First-principles data

| formula | case | theory | remark | result |
|---|---|---|---|---|
| surface decomposition of Ni(CH₂CHCH₂)* to Ni(CH₂CCH₂)* + H* on the Si termination of NiSi₂(111) | - | harmonic transition-state theory on rev-vdW-DF2 | this method missed its lab check on barriers; the barrier may be too low, as DFT didn't follow the whole path | log10 of the forward rate constant in s⁻¹ at 200 °C -3.0; log10 of the forward rate constant in s⁻¹ at 300 °C -0.1; log10 of the forward rate constant in s⁻¹ at 400 °C 2.0; log10 of the reverse rate coefficient in s⁻¹ per surface site at 300 °C, for unit coverages of the reacting species 6.1 |
| CCHCHCHCCH₂CH₂CO(ads) → CCHCHCHCCHCH₂CO(ads) + H(ads) on the Rh(211) surface | - | harmonic transition-state theory on r2SCAN+rVV10//rev-vdW-DF2 | the same calculation in rev-vdW-DF2 missed its lab check on barriers; the slab's lower magnetic state isn't used | log10 of the forward rate constant in s⁻¹ at 200 °C 9.8; log10 of the forward rate constant in s⁻¹ at 300 °C 10.3; log10 of the forward rate constant in s⁻¹ at 400 °C 10.6; log10 of the reverse rate coefficient in s⁻¹ per surface site at 300 °C, for unit coverages of the reacting species 5.4 |
| the reaction MoO2(CH3C(O)CHC(CH2)O)(acac)* → MoO2(acac)* + CH3C(O)CHC(CH2)O* on Mo(321) | acac: acetylacetonate | harmonic transition-state theory on RPBE//rev-vdW-DF2 | the barrier may be far too high, as the path may not begin at the reactant's lowest pose; an earlier saddle may be higher | log10 of the forward rate constant in s⁻¹ at 200 °C 5.9; log10 of the forward rate constant in s⁻¹ at 300 °C 7.3; log10 of the forward rate constant in s⁻¹ at 400 °C 8.2; log10 of the reverse rate coefficient in s⁻¹ per surface site at 300 °C, for unit coverages of the reacting species -4.2 |
| CCF₃(ads) → CCF₂(ads) + F(ads) on the Ir(111) surface | - | harmonic transition-state theory on r2SCAN+rVV10//rev-vdW-DF2 | the same calculation in rev-vdW-DF2 missed its lab check on barriers | log10 of the forward rate constant in s⁻¹ at 200 °C 0.5; log10 of the forward rate constant in s⁻¹ at 300 °C 2.7; log10 of the forward rate constant in s⁻¹ at 400 °C 4.2; log10 of the reverse rate coefficient in s⁻¹ per surface site at 300 °C, for unit coverages of the reacting species 6.0 |
| RuO₄* → RuO₃* + O* on Ru(0001) already carrying 11.8 × 10¹⁴ Si adatoms/cm² | cell cross-section 1.02 nm^2 | harmonic transition-state theory on optB88-vdW//rev-vdW-DF2 | the same calculation in rev-vdW-DF2 missed its lab check on clean surfaces' barriers; it may split as it lands; the layer has a lower arrangement that the search missed; the barrier may be too high, as the path starts above the reactants' lowest state; the saddle has no imaginary mode on a rigid slab; the surface itself rearranges; the layer rearranges into a lower form than its reference; may be too fast, as any rise to the separated fragments isn't counted | log10 of the forward rate constant in s⁻¹ at 200 °C 9.6; log10 of the forward rate constant in s⁻¹ at 300 °C 10.2; log10 of the forward rate constant in s⁻¹ at 400 °C 10.7 |
| the reaction SiBr2I* → SiBrI* + Br* on Si-terminated tetragonal WSi2(112) | - | harmonic transition-state theory on rev-vdW-DF2 | this method missed its lab check on barriers; the saddle is mainly another motion than the bond's breaking | log10 of the forward rate constant in s⁻¹ at 200 °C 11.7; log10 of the forward rate constant in s⁻¹ at 300 °C 11.8; log10 of the forward rate constant in s⁻¹ at 400 °C 11.8; log10 of the reverse rate coefficient in s⁻¹ per surface site at 300 °C, for unit coverages of the reacting species 7.0 |
| surface decomposition of AlFI₂* to AlFI* + I* on the Al termination of Al₃Ti(110) | - | harmonic transition-state theory on RPBE//rev-vdW-DF2 | - | log10 of the forward rate constant in s⁻¹ at 200 °C 10.7; log10 of the forward rate constant in s⁻¹ at 300 °C 11.0; log10 of the forward rate constant in s⁻¹ at 400 °C 11.2; log10 of the reverse rate coefficient in s⁻¹ per surface site at 300 °C, for unit coverages of the reacting species 11.4; log10 of the reactive sticking probability at 300 °C 0.0 |
| the reaction cyclo[CH2CHCHCHCH2CHCHCH]* → cyclo[CH2CHCHCHCHCHCHCH]* + H* on Al-terminated θ-CuAl2(001) | - | harmonic transition-state theory on RPBE//rev-vdW-DF2 | - | log10 of the forward rate constant in s⁻¹ at 200 °C 2.6; log10 of the forward rate constant in s⁻¹ at 300 °C 4.6; log10 of the forward rate constant in s⁻¹ at 400 °C 5.9; log10 of the reverse rate coefficient in s⁻¹ per surface site at 300 °C, for unit coverages of the reacting species 7.1 |